Simulation summary

Within r2SCAN on r2SCAN+rVV10 geometries, a surface Rh atom (bonded to 9 Rh, and to C of the adsorbate; level with the adsorbate-free surface's top heavy atom; one of 3 alike) beside reacted ZnMe2 (split into CH3Zn (on Rh) and CH3 (on Rh)) on bare Rh(111) surface (θ = 1.01 nm⁻²) (remark: other products may be lower) is found to have a Bader charge of Rh (ground state) of 0.05 e and a Bader charge of Rh (with the core hole, counting its charge) of -0.07 e.